First-principles data

orthorhombic Rh$_3$NiAl$_6$ [Amm2] by PBEsol+DMFT → largest lasting moment of a d shell in the paramagnet 0.068 μB, largest instantaneous moment of a d shell 1.120 μB, mass enhancement of the quasiparticles 1.098
cubic TiMnRhGe [F-43m] by PBEsol+DMFT → largest lasting moment of a d shell in the paramagnet 0.102 μB, largest instantaneous moment of a d shell 1.814 μB